Calculated properties

When orthorhombic Li4Al3 (space group Immm, orthorhombic) is calculated with DFT (r2SCAN), the density is 1.570 g/cm³, the mean distance to the nearest neighbour is 2.763 Å, the lattice constant a is 2.779 Å, the lattice constant b is 4.156 Å, the lattice constant c is 19.91 Å and the mean distance from the Li site to its 12 nearest neighbours is 2.861 Å.
When tetragonal TiRh4Al3 (space group I4/mmm, tetragonal) is calculated with DFT (r2SCAN), the density is 8.239 g/cm³, the mean distance to the nearest neighbour is 2.592 Å, the lattice constant a is 4.258 Å, the lattice constant c is 12.02 Å and the mean distance from the Rh site to its 14 nearest neighbours is 2.778 Å.
When hexagonal Mo2Co3Pt (space group P-6m2, hexagonal) is calculated with DFT (r2SCAN), the density is 11.73 g/cm³, the mean distance to the nearest neighbour is 2.622 Å, the lattice constant a is 2.685 Å, the lattice constant c is 12.77 Å and the mean distance from the Pt site to its 12 nearest neighbours is 2.674 Å.
In the lab, InTe (tetragonal, I4/mcm) shows a density of 6.29 g/cm³. We ran r²SCAN+D3(BJ) on InTe (space group Fmm2) and found that its density is 5.514 g/cm³, its mean distance to the nearest neighbour is 2.813 Å, its lattice constant a is 4.337 Å, its lattice constant b is 18.12 Å, its lattice constant c is 7.430 Å and its mean distance from the In site to its 4 nearest neighbours is 2.830 Å.
We ran DFT (r2SCAN) on cubic NbPtGa (space group F-43m, cubic) and found that its density is 10.85 g/cm³, its mean distance to the nearest neighbour is 2.610 Å, its lattice constant a is 6.027 Å and its mean distance from the Nb site to its 4 nearest neighbours is 2.610 Å.
As measured, MgSe (Fm-3m) has a density of 4.21 g/cm³ (rock salt) and a = 5.451 Å (NaCl type). When rock salt MgSe is calculated with DFT (r2SCAN), the density is 4.186 g/cm³, the mean distance to the nearest neighbour is 2.736 Å, the lattice constant a is 5.472 Å and the shortest distance from Mg to another atom is 2.736 Å.
We ran DFT (r2SCAN) on monoclinic Ta4AsP3 (space group Cm, monoclinic) and found that its density is 11.48 g/cm³, its mean distance to the nearest neighbour is 2.536 Å, its lattice constant a is 11.95 Å, its lattice constant b is 3.341 Å, its lattice constant c is 6.732 Å and its β of the conventional cell is 106.3 °.
We ran DFT-PBEsol on ZnNi2In (space group P4/mmm) and found that its density is 9.323 g/cm³, its mean distance to the nearest neighbour is 2.602 Å, its lattice constant a is 3.964 Å, its lattice constant c is 3.373 Å and its mean distance from the Ni site to its 12 nearest neighbours is 2.669 Å.